[SevenNet-l3i5 (machine-learned potential)] monoclinic Al7 Co3 Ni2 Pt2 (space group P2/m, No. 10), +4.5% shear deformation between [010] and [100]: energy relative to the unstrained structure = 6.190 meV/atom, shear stress = 3.507 GPa